Calculations on beta-NbON(11-1) surface with r²SCAN+rVV10 yield an ionization potential of 6.56 eV.
Calculations on Bi2TeS2 [R3m, rhombohedral] with r²SCAN+rVV10 yield a density of 7.03 g/cm³, an energy above competing phases of 21 meV/atom and a cohesive energy of 3.13 eV/atom.
Calculations on Sb2AsTe(11-20) surface [R-3m, rhombohedral] with r²SCAN+rVV10 yield a work function of 4.36 eV.
Calculations on barytocalcite BaCa(CO3)2 with Boltzmann equation in r²SCAN yield a share of the lattice thermal conductivity that is tunnelling between modes at 300 K by the Boltzmann equation in r2SCAN of 30.44 %, a ratio of the best direction's lattice thermal conductivity to the worst's at 300 K by the Boltzmann equation in r2SCAN of 1.58, a lattice thermal conductivity in its worst direction at 300 K by the Boltzmann equation in r2SCAN of 0.97 W/(m K), a mean width of the phonons, as a share of their frequency, at 300 K by the Boltzmann equation in r2SCAN of 7.38 % and a mean lattice thermal conductivity in r2SCAN at 300 K of 1.28 W/(m K).
Calculations on the Ca-Au-In compound CaAuIn2 [Cmcm, orthorhombic] with the Boltzmann equation for a metal (on r²SCAN's electron-phonon coupling, with PBEsol's spin-orbit correction) yield a mean free path of electrons at 300 K in r2SCAN, with any correction for spin-orbit coupling of 13.3 nm, a phonon-limited resistivity at 300 K in r2SCAN, with any correction for spin-orbit coupling of 17.34 μΩ cm, a resistivity at 300 K of a square wire 8 nm wide in r2SCAN, with any correction for spin-orbit coupling of 35.9 μΩ cm, a Drude lifetime of the electrons at 300 K of 15.0 fs, a ratio of the highest to the lowest resistivity by direction in r2SCAN, with any correction for spin-orbit coupling of 1.45 and a phonon-limited resistivity at 300 K along the best direction in r2SCAN, with any correction for spin-orbit coupling of 14.42 μΩ cm.
With r²SCAN, with independent particles, we obtain for LaPtIn4 [Cmcm] a film's extinction coefficient k at 193 nm of 1.98, a film's refractive index n at 193 nm of 0.97 and a thickness for an optical density of 3 at 193 nm of 57 nm.
Calculations on the Sr-Ca-Rh compound SrCa2Rh [Cmcm, orthorhombic] with r2SCAN yield a net magnetic moment of 0.00 μB per atom.
Calculations on Zn4SeS3 [I-42m] (temperature: 900, bands: hse06, carriers: electrons, doping: 19) with perturbation theory (r²SCAN) yield an electronic permittivity, as AMSET was given it of 5.7.
Calculations on Heusler Fe2TiAl with r2SCAN yield a largest atomic moment of 0.79 μB, a magnetisation of 0.24 T, a size of the spin polarisation at Fermi level of 94 % and a lead of parallel spins over the best other order of 27 meV per magnetic atom. Experimentally, Fe2TiAl (phase not stated) has a saturation moment per atom of 0.0275 μB (4.2 K).
Calculations on the lutetium molybdenum carbide Lu2Mo2C3 [C2/m, monoclinic] with r2SCAN yield a ratio of the second-greatest to the greatest of the three principal plasma energies of 0.80, a share of sunlight that a flat surface absorbs of 50 %, a transmittance of daylight through a film 10 nm thick of 29 %, a plasmonic quality −ε1/ε2 at 633 nm of 0.00, a reflectance at 633 nm of 46 % and a contrast of the reflectance between polarisations at 633 nm of 10 points.
With Kwant, on bands from HSE06 with spin-orbit coupling, we obtain for the copper indium gallium telluride Cu2InGaTe4 [I-4, tetragonal] a peak forward tunnelling current of 5.34 log₁₀ of A/cm², a tunnelling resistance at zero bias of -6.6 log₁₀ of Ω cm² and a tunnelling current at a reverse bias of 0.3 V of 6.4 log₁₀ of A/cm².
With Boltzmann equation in PET-MAD, on a structure that the potential relaxed and DFT didn't, we obtain for CaSiTeO6 [P312, trigonal] (temperature: 300) a share of the lattice thermal conductivity that is tunnelling between modes at 300 K by the Boltzmann equation in a learned potential of 1.00 %, a share of the heat-carrying phonons' scattering that is by four-phonon collisions at 300 K by the Boltzmann equation in a learned potential of 3.0 %, a free path beyond which half of the heat is carried at 300 K by the Boltzmann equation in a learned potential of 45.7 nm, a lattice thermal conductivity along a at 300 K by the Boltzmann equation in a learned potential of 17.81 W/(m K), a lattice thermal conductivity along b at 300 K by the Boltzmann equation in a learned potential of 17.81 W/(m K) and a lattice thermal conductivity along c at 300 K by the Boltzmann equation in a learned potential of 6.51 W/(m K).
With r²SCAN+rVV10, we obtain for NbTe4Br [C2/c, monoclinic] a net magnetic moment of 0.00 μB per atom.
Calculations on ScSe5 [Cmcm] with LDA yield a formation energy of -0.64 eV per atom.
Calculations on the cadmium aluminum bismuth telluride CdAlBiTe [Pca2_1, orthorhombic] with r²SCANh yield a formation energy of -0.32 eV per atom.
Calculations on Cs2TiGe3O9 [P6_3/m, hexagonal] with HSE06 yield a calculated least direct gap of 5.07 eV.